Within DFT-r2SCAN, rutile tin(IV) oxide (P42/mnm, No. 136) is found to have a Sn–O nearest-neighbor distance of 2.06 Å.
Within r2SCAN+rVV10, Ba6Rh2Cu (C2/m) is found to have a bulk interlayer spacing of 7.24 Å and a min. interlayer contact length of 4.53 Å.